First-principles data

CH<sub>5</sub>NO<sub>2</sub> (Pc, monoclinic), pressure: 4 GPa
functional: rVV10
lowest optical phonon at the zone centre (negative if imaginary): 55.78 cm⁻¹